Calculated properties

Compound & Case & Functional & Result \\
\hline
gaseous [CuCl]2 & name: copper monochloride dimer & ωB97X-D3(BJ) & r(Cu-Cu) 2.412 Å; shortest copper–chlorine distance 2.263 Å \\
gaseous [CuBr]2 & name: copper monobromide dimer & ωB97X-D3(BJ) & r(Cu-Cu) 2.422 Å; shortest copper–bromine distance 2.376 Å \\